First-principles data

compound  case  theory  remark  ¹⁷O QCC (C_Q) [MHz]
low-density amorphous structure of InGaZnO4 at 5.24 grams per cubic centimetre  O atom (bonded to 2 Ga and 1 Zn; 3.64 Å from the defect) at interstitial H (charge +1; as a hydroxyl; nearest metals Ga at 2.3 Å, Zn at 2.6 Å, Zn at 2.8 Å, Ga at 3.3 Å and In at 3.5 Å)  LAK on r2SCAN geometries  such values missed their lab check; a learned potential made the glass  4.71